Computed values

Formula  Space group  Case  Method  Shortest interatomic distance from Cd in the bulk crystal (charge state -1) [Å]  Löwdin atomic charge on Cd in the bulk (q = -1) [e]
AlSb  F-43m  cadmium on the aluminum sublattice at the Sb-core 90° Shockley partial dislocation, Burgers vector 1/6⟨112⟩, line along ⟨110⟩, glide plane (111), core structure: glide set, with the double-period reconstruction, one defect per 17.5 Å of line  r2SCAN  2.77  1.20